{"compound": "Sn3Ge7Si2", "space_group": "C2", "system": "neutral Ge vacancy (V_{Ge}) (site 4 of 6), simulation box of 36 atoms", "method": "HSE06 hybrid DFT", "density of states within about 0.4 eV of the Fermi level [states/eV per atom]": 0.134}
{"compound": "RbNbI6", "space_group": "R-3", "method": "TASK", "remark": "doubtful", "hole mass (harmonic mean over directions) [m_e]": 0.620}
{"compound": "K2CdSbH", "space_group": "P21/m", "system": "(010) surface, 9.6 Å film", "method": "GGA-PBEsol", "electron affinity [eV]": 2.0}
{"compound": "BaGa2Ge2", "space_group": "P-3m1", "system": "(10-11) face, 6.7-Å-thick slab", "method": "GGA-PBEsol", "remark": "doubtful", "work function [eV]": 3.5}
{"compound": "rock-salt cadmium(II) selenide", "system": "Br incorporated on the Se sublattice (Br_{Se}), 1 in every 16 substituted", "method": "r2SCAN meta-GGA", "substitution energy [eV]": -0.6}
{"compound": "SrAg2AlSe4", "space_group": "I222", "system": "(001) face, 11.7-Å-thick slab", "method": "SG4", "density of states within about 0.2 eV of the Fermi level [states/eV per atom]": 0.316}
{"compound": "Ru3CoAl4", "space_group": "I4/mmm", "system": "(100) surface, 6.2 Å film", "method": "r2SCAN+rVV10", "density of states within about 0.2 eV of the Fermi level [states/eV per atom]": 0.509, "spin polarisation near the Fermi level [%]": -13.85, "largest spin moment on one atom [μB]": 1.709}
{"compound": "Fr2HgF2Cl2", "space_group": "I4/mmm", "system": "(100) face, 5.0-Å-thick slab", "method": "r2SCAN meta-GGA", "surface energy [J/m2]": 0.2}
{"compound": "V2S3", "space_group": "R-3c", "system": "(11-20) surface, 8.4 Å film", "method": "PBEsol+DMFT", "largest lasting moment of a d shell in the paramagnet [μB]": 1.873, "largest instantaneous moment of a d shell [μB]": 2.403}
{"compound": "Ba2Cu2Cd2S5", "space_group": "C2/m", "system": "(100) face, 19.9-Å-thick slab", "method": "HSE06 hybrid DFT", "surface energy [J/m2]": 0.4}
{"compound": "SrCuAsF", "space_group": "P4/nmm", "system": "(100) face, 10.2-Å-thick slab", "method": "r2SCAN meta-GGA", "surface energy [J/m2]": 0.7}
{"compound": "NaLiS2", "space_group": "I-4m2", "method": "MACE-MPA-0 (machine-learned potential)", "energy of mixing from LiS and NaS in the I4/mmm structure [meV/atom]": 45.32}
{"compound": "Sr2CuSi", "space_group": "R3m", "system": "(11-20) surface, 10.4 Å film", "method": "r2SCAN meta-GGA", "mean distance to the nearest neighbour [Å]": 2.714, "distance between the film's outermost nuclei [Å]": 8.658, "shortest distance between two atoms [Å]": 2.302}
{"compound": "Cu3BiSe4", "space_group": "I-42m", "system": "W substituting for Bi, 1 in 4", "method": "vdW-DF-C09", "remark": "doubtful: it includes the strain energy of another functional's geometry", "substitution energy [eV]": 1.0}
{"compound": "PtPd4InGe", "space_group": "P4/mmm", "method": "optB88-vdW", "density of states within about 0.4 eV of the Fermi level [states/eV per atom]": 0.490}
{"compound": "KGaH", "space_group": "C2/m", "method": "HSE12", "computed band gap [eV]": 0.0}